Simulation summary

| formula | space group | system | functional | remark | net magnetization [μB/atom] |
|---|---|---|---|---|---|
| VCs₂Cl₄Br₂ | No. 139 | - | r²SCAN-L | - | 0.11 |
| MoCo2Ni | I-4m2 | - | DFT-PBEsol | - | 0.31 |
| Ni₅Pd₂Co | No. 12 | - | MVS | - | 0.79 |
| Ni₃CuPd₄Mn | No. 42 | - | DFT-PBEsol | - | 0.70 |
| Co₈Mo | No. 139 | - | HSE12s | - | 1.73 |
| Al₂Zn₂Fe₃Mn | No. 69 | - | DFT-r2SCAN | - | 1.29 |
| Al₆IrCo₅Ta₄ | No. 42 | - | DFT-PBEsol | - | 0.13 |
| HMnCl3 | P-1 | - | rVV10 | not the ground state | 1.00 |
| CdCuGd | No. 189 | (101̄0) facet, t_film = 12.8 Å | DFT-r2SCAN | - | 2.68 |
| Co2BiO6 | P-31m | (11-20) surface, 4.9 Å film | DFT-r2SCAN | - | 0.34 |
| WNiFe₂ | No. 123 | - | DFT-PBEsol | - | 0.41 |
| MoZrTi₂Te₈ | No. 10 | atomically thin sheet, 1-layer | r²SCAN+rVV10 | not the ground state | 0.20 |
| Ni₄Pt₅ | No. 12 | (100) facet, t_film = 8.0 Å | DFT-r2SCAN | - | 0.61 |
| NbCrCN | No. 160 | - | DFT-r2SCAN | - | 0.50 |
| In₂Pd₄Ti₃ | No. 164 | - | WC | - | 0.08 |
| FeGa4In | I4/mcm | - | DFT-r2SCAN | - | 0.30 |